{"compound": "Cd2 Cs1 Cu3 S4", "space_group": "I-4m2", "method": "DFT-HSE06", "E_f [eV/atom]": -0.60}
{"compound": "Bi3 F6 N1", "space_group": "Pbcm", "method": "r2SCAN+rVV10", "E_f [eV/atom]": -2.04}
{"compound": "rock salt BP", "experimental value": "BP (phase not stated): formation enthalpy -27.6 kcal/mol (298 K, crystalline, fluorine bomb calorimetry)", "method": "DFT-PBE", "E_f [eV/atom]": 0.63}
{"compound": "Cr1 F2", "space_group": "Im-3m", "experimental value": "Cr1 F2 (P21/c): formation enthalpy -181 kcal/mol (single crystal, 298 K)", "method": "r2SCAN+U", "E_f [eV/atom]": -2.55}